Calculations on Hf$_3$Ni$_8$Zn$_5$ in Pm$\bar{3}$m with GGA-PBEsol yield a magnetization M of 0.00 Bohr magnetons per atom. Calculations on Sr$_2$Y$_2$CP$_2$ in P4mm with r²SCAN (remark: the magnetic order is undecided) yield a magnetization M of 0.06 Bohr magnetons per atom. With r²SCAN, we obtain for CaSi$_2$Sb in P2$_1$/m a magnetization M of 0.00 Bohr magnetons per atom. Calculations on Y$_2$MoN$_3$ in Cmcm with r²SCAN yield a magnetization M of 0.00 Bohr magnetons per atom. Calculations on BaCu$_3$NbO$_5$ in C2/m with r²SCAN yield a magnetization M of 0.00 Bohr magnetons per atom. With r²SCAN, we obtain for Bi4Ni6O19 in I23 a magnetization M of 0.07 Bohr magnetons per atom. Calculations on Cu$_3$TaO$_4$ in I$\bar{4}$ with r²SCAN yield a magnetization M of 0.00 Bohr magnetons per atom. Calculations on ScW4B in Cmcm with r²SCAN (remark: the magnetic order is undecided) yield a magnetization M of 0.11 Bohr magnetons per atom. With r²SCAN, we obtain for NaMnCrTe$_3$ in P$\bar{6}$c2 a magnetization M of 0.00 Bohr magnetons per atom. Calculations on Bi3GaSe6 in Pm with r2SCAN+rVV10 yield a magnetization M of 0.00 Bohr magnetons per atom. Calculations on SiSeF8 in P1 with r2SCAN+rVV10 yield a magnetization M of 0.00 Bohr magnetons per atom. With r2SCAN+U, we obtain for ZnCoMn$_2$O$_4$ in I$\bar{4}$2m (remark: the magnetic order is undecided) a magnetization M of 0.38 Bohr magnetons per atom. Calculations on Al$_2$SnSi$_2$ in Amm2 with r²SCAN yield a magnetization M of 0.00 Bohr magnetons per atom. Calculations on MoNi$_4$P in Pmma with r²SCAN (remark: the magnetic order is undecided) yield a magnetization M of 0.14 Bohr magnetons per atom. With r²SCAN, we obtain for Mo$_5$Si$_2$ in Pmm2 a magnetization M of 0.00 Bohr magnetons per atom. Calculations on C$_3$Sb$_5$As in P$\bar{1}$ with r2SCAN+rVV10 yield a magnetization M of 0.00 Bohr magnetons per atom.